Calculated properties

| formula | case | method | H-N distance at the transition state (a bond that the reaction forms) [Å] | Mn-H distance at the transition state (a bond that the reaction forms) [Å] | H-H distance at the transition state (a bond that the reaction breaks) [Å] | Mn-N distance at the transition state (a bond that the reaction breaks, shorter of two) [Å] | Mn-N distance at the transition state (a bond that the reaction breaks, longer of two) [Å] | lower bound on the transition state's imaginary frequency [cm-1] |
|---|---|---|---|---|---|---|---|---|
| OH-terminated α-cristobalite SiO<sub>2</sub>(101), 4.9 single SiOH/nm² | reaction O-Mn(iPr-amd)* + H2 → O-MnH* + HiPr-amd (co-reactant's ligand exchange; following O-H* + Mn(iPr-amd)2 → O-Mn(iPr-amd)* + HiPr-amd; the grafted Mn is bonded to one O and one OH of the surface; iPr-amd = N,N'-diisopropylacetamidinato), 1.63 nm² surface cell | r²SCAN+rVV10 | 1.37 | 1.85 | 1.01 | 2.05 | 2.33 | 1072 |